KReF6 in Fm-3m, +3% uniaxial strain parallel to [110]
functional: DFT (PBEsol)
spin polarisation near the Fermi level: 100 %
largest spin moment on one atom: 1.523 μB
energy relative to the unstrained cell: 0.230 meV/atom
uniaxial stress, positive in tension: 0.129 GPa